| Compound | Space group | Theory | L* | a* | CIELAB yellow-blue coordinate b* | C* |
|---|---|---|---|---|---|---|
| orthorhombic Sc$_6$Ge$_5$ | Ibam | r2SCAN meta-GGA | 76 | 2 | 2 | 3 |
| monoclinic MgSc$_5$N$_6$ | C2/m | r2SCAN meta-GGA | 56 | -5 | -3 | 6 |
| FeAl3Si2 | I4cm | r2SCAN meta-GGA | 79 | 4 | 0.00 | 4 |
| monoclinic Y$_2$Ru$_2$Si$_2$C | C2/m | r2SCAN meta-GGA | 73 | -2 | 2 | 3 |
| tetragonal CoNi | I4$_1$/amd | r2SCAN meta-GGA | 84 | 0.00 | -1 | 1 |
| hexagonal Ca$_2$Zn$_6$Ge$_3$ | P$\bar{6}$2m | r2SCAN meta-GGA | 77 | 0.00 | -6 | 6 |
| tetragonal NiAuAl$_2$ | P4/mmm | r2SCAN meta-GGA | 83 | 0.00 | -1 | 1 |
| tetragonal La$_2$AgZn$_4$Ga$_3$ | P$\bar{4}$m2 | r2SCAN meta-GGA | 79 | -2 | 2 | 3 |
| orthorhombic La$_2$Ag$_3$Au | Pmm2 | r2SCAN meta-GGA | 81 | 0.00 | 7 | 7 |
| tetragonal Sr$_2$IrZn$_7$ | P$\bar{4}$m2 | r2SCAN meta-GGA | 85 | 0.00 | 8 | 8 |
| YU3P4 | Cmmm | r2SCAN meta-GGA | 64 | 1 | -1 | 1 |
| CaMg7Al5 | Imm2 | r2SCAN meta-GGA | 92 | 0.00 | 0.00 | 0.00 |
| hexagonal Zr$_3$CuAu$_2$Al$_3$ | P$\bar{6}$2m | r2SCAN meta-GGA | 79 | 4 | -1 | 4 |
| orthorhombic Sc$_7$Au$_3$N$_2$ | Cmmm | r2SCAN meta-GGA | 72 | -5 | 5 | 7 |
| orthorhombic LaYCu$_2$ | Amm2 | r2SCAN meta-GGA | 78 | 2 | 8 | 9 |
| tetragonal Sr$_2$ZrPt$_4$Ga$_3$ | P$\bar{4}$m2 | r2SCAN meta-GGA | 76 | 2 | 1 | 2 |
| rhombohedral Mg$_3$Cu$_8$Sn | R3m | r2SCAN meta-GGA | 86 | 0.00 | 3 | 3 |
| Sr2InBiAs | P2_1/m | r2SCAN+rVV10 | 70 | 5 | 7 | 8 |
| VAlGe | P4/nmm | r2SCAN meta-GGA | 73 | 5 | -4 | 6 |
| orthorhombic BaCu$_2$Zn$_3$ | Cmcm | r2SCAN meta-GGA | 83 | 1 | 10 | 10 |
| hexagonal SmNiAs | P$\bar{6}$m2 | r2SCAN meta-GGA | 66 | 10 | 12 | 15 |
| tetragonal Sc$_2$Zn$_2$Ga | P4/mbm | r2SCAN meta-GGA | 77 | -1 | -1 | 2 |
| AcNiSi3 | I4mm | r2SCAN meta-GGA | 79 | 1 | -1 | 1 |
| orthorhombic ZrNbB$_3$ | Cmcm | r2SCAN meta-GGA | 77 | 0.00 | 2 | 2 |